DFT-HSE06 predicts that Ta4Re2MoIr (Pmmm) (remark: doubtful: the cell and its end members may not have kept one structure) has an energy of mixing from Ta4Mo3Ir and Ta4Re3Ir in the Pmmm structure of -30.63 meV/atom.